DFT results

Crystal & Space group & Case & Theory & Remark & Result \\
\hline
aqueous reaction of the H2PO4⁻ ion with B(OH)F-OSi(OH)3 (a model cluster for borosilicate glass) that breaks the B–O bond & - & associative attack at 1 molar etchant, with 3 more water molecules included explicitly & r2SCAN-D4/SMD//B3LYP-D4 & this method missed its lab check; the change with temperature is unreliable & log10 of the Eyring rate per bond in s⁻¹ (80 °C, 1 mol/L of etchant) 7.2; log10 of the Eyring rate per bond in s⁻¹ (160 °C, 1 mol/L of etchant) 8.3 \\
RhAl & Pm-3m & vacancy-mediated migration of titanium, Al-substitutional, in a pair with V_Al, rich limits at Δμ_i = 0 or zero vacancy formation energy, whichever is reached first, without other compounds & optB86b-vdW on r2SCAN geometries & the same calculation in r2SCAN missed its lab check; diffusion in real samples may be far faster & activation energy of diffusion with equilibrium vacancies (Rh-rich) 2.61 eV; activation energy of diffusion with equilibrium vacancies (Al-rich) 4.34 eV \\
bare Pnma-NiSi(010) (shortest cell edge along b) & - & surface Si atom (bonded to 4 Ni and Si, and to Cl of the adsorbate; level with the adsorbate-free surface's top heavy atom) beside intact adsorbed AlMeCl2, adsorption density 0.89 nm⁻² & r2SCAN ΔSCF on r2SCAN+rVV10 geometries & its lab check passed, but had no case like this; the thin slab distorts; the surface is metastable, as it has a lower form; at best metastable, as a reacted form is lower & core-level Si 2p3/2 binding energy (from the Fermi level, calibrated to one measured line) 99.94 eV; core-level Si 2p3/2 binding-energy shift (relative to the substrate's own line) 0.37 eV; initial-state part of the Si 2p3/2 shift (relative to the substrate's own line) 0.34 eV; final-state (screening) part of the Si 2p3/2 shift (relative to the substrate's own line) 0.03 eV \\
O vacancy holding one H in amorphous In-Ti oxide (In:Ti = 5:1) & - & Fermi energy set to the CBM, with respect to ½O2 and ½H2 & r²SCAN & a learned potential made the glass; not checked against measurements; single trapped electrons weren't searched, and may be lower in hybrids & standard deviation over sites of the formation energy (charge +1) 0.29 eV \\
m-ZrO2 & - & germanium–germanium complex (Ge_Zr–Ge_Zr), charge +1, spin 1/2, about Ci symmetry, nucleus: Zr with 7 O at 2.04 to 2.29 Å, 4.81 Å from the atom with the most spin, mean of 2 alike & HSE06 & the isotropic part lacks core polarization & axial ⁹¹Zr hyperfine coupling b (A∥ = a + 2b) -0.02 MHz \\
N2O* → NO* + N* on Ru(0001) already carrying 2.9 × 10¹⁴ PF3/cm² & - & simulation cell of 1.02 nm² in the surface plane & harmonic transition-state theory on rev-vdW-DF2 & this method missed its lab check on clean surfaces' barriers & log10 of the forward rate constant in s⁻¹ (200 °C) 12.0; log10 of the forward rate constant in s⁻¹ (300 °C) 12.2; log10 of the forward rate constant in s⁻¹ (400 °C) 12.3; log10 of the backward rate constant in s⁻¹ (300 °C, per site at unit coverages) -6.7; log10 of the reaction probability per collision from the gas (300 °C, if the layer doesn't block it) 0.0 \\
the gas-phase insertion Sn(CH3)4 + SiHCl → Sn(SiHClCH3)(CH3)3 & - & - & ωB97X-D3(BJ) & - & Hirshfeld charge on the Sn in the product 0.40 e; Hirshfeld charge on the Si in the product 0.23 e \\
the reaction SiCl2CH3* → SiClCH3* + Cl* on Si/Ti-terminated Ti5Si3(0001) & - & - & RPBE//rev-vdW-DF2 & not checked against measurements; the program warned about an electronic state & reaction energy (each species adsorbed separately) -1.00 eV \\
anatase TiO2 & I41/amd & Zn on Ti's site, charge -1, spin 1/2, about C2v symmetry, nucleus: O with 3 Ti at 1.92 to 1.99 Å, 2.7 Å from the atom with the most spin, mean of 4 alike & DD-PBE0 on HSE06 geometries & this charge is never the stable one & isotropic ¹⁷O hyperfine coupling a -8.73 MHz; axial ¹⁷O hyperfine coupling b (A∥ = a + 2b) -7.21 MHz; quadrupole coupling eQVzz/h of ¹⁷O -1.12 MHz; net spin on the atom (in its Voronoi cell) 0.042 electrons \\
reaction RhCp(CO)2* + H* → Rh(CO)2* + CpH* on Rh(100) & - & - & harmonic transition-state theory on optB88-vdW//rev-vdW-DF2 & the same calculation in rev-vdW-DF2 missed its lab check on barriers; an adsorbate's ring lies on the surface, and has nearly left its metal; the saddle is only one stage's, and another may be higher; DFT didn't follow the whole path & log10 of the forward rate constant in s⁻¹ (200 °C, per site at unit coverages) 2.2; log10 of the forward rate constant in s⁻¹ (300 °C, per site at unit coverages) 4.1; log10 of the forward rate constant in s⁻¹ (400 °C, per site at unit coverages) 5.4 \\
α-Al2O3 & R-3c & interstitial Co, charge +1, spin 1, about S6 symmetry, nucleus: Al with 6 O at 1.84 to 1.97 Å, 3.68 Å from the atom with the most spin, mean of 6 alike & DD-PBE0 on HSE06 geometries & - & net spin on the atom (in its Voronoi cell) 0.002 electrons \\
amorphous 5:1:3 indium-gallium-zinc oxide & - & In atom (bonded to 5 O; to 6 O without the defect; 2.52 Å from the defect) at an O vacancy (charge +2; the missing O was bonded to 2 In and 2 Zn; nearest metals In at 2.1 Å, Zn at 2.4 Å, In at 2.5 Å, Zn at 2.7 Å and Zn at 2.9 Å) & LAK on r2SCAN geometries & such values missed their lab check, which had only other elements; a learned potential made the glass; includes a lasting rearrangement of the glass & quadrupole coupling C_Q of ¹¹⁵In 205 MHz \\